DFT results

r2SCAN meta-GGA predicts that CoGa2Al2 (P4mm) has a heat of formation of -0.05 eV per atom.

derived from HSE06, and from the study of doping limits (r2SCAN+rVV10, against HSE06's band edges) gives AgAl5S8 (R-3m) an energy difference between the n-type and p-type doping limits of 0.94 eV.